Simulation summary

Crystal  Symmetry  Case  Theory  Remark  DOS within ~0.2 eV of E_F [states/eV per atom]
Mg2ScTa  Pmm2  -  r²SCAN  -  0.920
TiPt3Si4  Pm  -2.25% biaxial strain in the (001) plane, other dimensions held  WC  -  0.552
monoclinic Ti3HfSi3Ge  Pm, no. 6  +2% uniaxial strain along [001]  r²SCAN  -  0.293
trigonal Cu-Co-Ni compound CuCo2Ni  P3m1, no. 156  -  GGA-PBEsol  doubtful  0.766